Calculated properties

At the r²SCAN level, MgAlO(PO4) (P2_1/c, #14) shows a mean phonon frequency ⟨ω⟩ for Mg atoms of 317 1/cm, a mean phonon frequency ⟨ω⟩ for Al atoms of 490 1/cm, a mean phonon frequency ⟨ω⟩ for P atoms of 660 1/cm and a mean phonon frequency ⟨ω⟩ for O atoms of 531 1/cm.
At the r2SCAN+U level, beta-BaV2(P2O7)2 (T = 300 K) shows a 50% quantile of the κL-weighted phonon frequency distribution of 71 1/cm and a 90% quantile of the κL-weighted phonon frequency distribution of 278 1/cm.
At the r²SCAN level, IrGe (Pnma, #62) shows a ρ (I ∥ a) at 300 K of 74 μΩ cm, a ρb(300 K) of 21 μΩ cm and a resistivity ρc at T = 300 K of 38 μΩ cm.
At the r2SCAN+rVV10 level, CsYbS2 (P6_3/mmc, #194) (T = 300 K) shows a phonon thermal conductivity (κph) of 5.3 W/m·K, an isotopically pure lattice thermal conductivity of 5.4 W/m·K, a κL at 100 nm grain size of 3.7 W/m·K, a thermal diffusivity due to phonons of 3.8 mm²/s, a volumetric specific heat at constant volume of 1.41 MJ/(m³ K) and a heat-capacity-weighted anharmonic phonon linewidth as a percentage of frequency of 0.86.
At the r2SCAN and PBEsol+U level, Y6NiSi2S14 (P3, #143) shows an optical dielectric constant of 7.52, a lattice contribution to the static dielectric constant of 9.71, a refractive index n of 2.74, a birefringence Δn of 0.005, a sub-bandgap reflectance of 0.217 and an electronic part of the polarisability (αel) of 77.4 Å³ per formula unit.
According to r2SCAN and HSE06, Dy3FeGaS7 (P6_3, #173) has a largest thickness-shear coupling k² of 3.6 %, a maximum effective transverse piezoelectric coefficient e31,f of 0.50 C/m² and a largest energy harvesting figure of merit e31,f²/ε of 1.8 GPa.
According to r2SCAN+rVV10, CsSnS3 (P-1, #2) has a volume of 30.2 Å³ per atom.
According to r²SCAN, CaSc2O4 (calcium scandate) (Pnma, #62) has a frequency of the most intense Raman mode of 545 1/cm, a percent area of the most intense Raman band of 13, a Raman efficiency dS/dΩ of the most intense line of 42 ×10⁻⁹ per cm per sr, a summed Raman efficiency ΣS_i (all peaks) of 320 ×10⁻⁹ per cm per sr and a directionally averaged high-frequency permittivity of 4.21.
According to r²SCAN, Zr4SiN2 (Cmcm, #63) has an ω_max of 534 1/cm, a DOS-weighted average phonon frequency ωav of 279 1/cm, a Debye temperature θD from the average phonon frequency of 535 K, a largest gap in the phonon spectrum of 48 1/cm, a zero-point energy correction of 51.8 meV/atom and a specific isochoric heat capacity cv at T = 298 K of 0.350 J g⁻¹ K⁻¹.
At the r2SCAN + SOC level, electrons in Li3B7O12 (P-1, #2) shows a Seebeck coefficient S at T = 900 K and doping concentration 1e+18 cm⁻³ of -598 uV/K, a Seebeck coefficient S at T = 900 K and doping concentration 1e+19 cm⁻³ of -400 uV/K, a Seebeck coefficient S at T = 900 K and doping concentration 1e+20 cm⁻³ of -210 uV/K and a Seebeck coefficient S at T = 900 K and doping concentration 1e+21 cm⁻³ of -57 uV/K.
At the HSE06 + SOC level, holes in Zn4O3S (I-42m, #121) shows a Seebeck coefficient S at T = 600 K and doping concentration 1e+18 cm⁻³ of 775 uV/K, a Seebeck coefficient S at T = 600 K and doping concentration 1e+19 cm⁻³ of 577 uV/K, a Seebeck coefficient S at T = 600 K and doping concentration 1e+20 cm⁻³ of 380 uV/K and a Seebeck coefficient S at T = 600 K and doping concentration 1e+21 cm⁻³ of 193 uV/K.
According to r²SCAN, Sr4Zr3O10 (I4/mmm, #139) has an E_above_hull of 40 meV/atom, a cohesive energy of 6.58 eV atom⁻¹ and a mass density of 5.19 g cm⁻³.
According to r²SCAN, ordered Mg0.25Zn0.75Se (I-42m, #121) (T = 300 K) has a 50% quantile of the κL-weighted phonon frequency distribution of 40 1/cm and a 90% quantile of the κL-weighted phonon frequency distribution of 89 1/cm.
At the r²SCAN level, Ag2Cr2SnS6 (C2/m) (at 300 K) shows a median phonon mean free path for heat conduction of 36 nm, a thermal-conductivity-weighted median phonon group velocity of 2.7 km s⁻¹ and a median phonon lifetime (heat-carrying modes) of 12 ps.
According to r²SCAN, Nd2RhSi3 (P6/mmm, #191) has a vibrational contribution to the free energy at 50 K of 37 meV/atom, a vibrational contribution to the free energy at 100 K of 34 meV/atom, a vibrational contribution to the free energy at 200 K of 17 meV/atom, a vibrational contribution to the free energy at 298 K of -10 meV/atom, a vibrational contribution to the free energy at 600 K of -135 meV/atom and a vibrational contribution to the free energy at 1000 K of -360 meV/atom.
According to HSE06, Ag3Zr2F14 (P-1) has an optical dielectric constant of 2.74, a refractive index n of 1.66, a birefringence Δn of 0.180, a sub-bandgap reflectance of 0.061 and an electronic part of the polarisability (αel) of 24.9 Å³ per formula unit.